Calculated properties

1. BiNSe₂Th (P4/nmm, #129), temperature: 600, bands: hse06, carriers: electrons, doping: 19: strained cells' stresses (r²SCAN+rVV10) AMSET input longitudinal modulus 97 GPa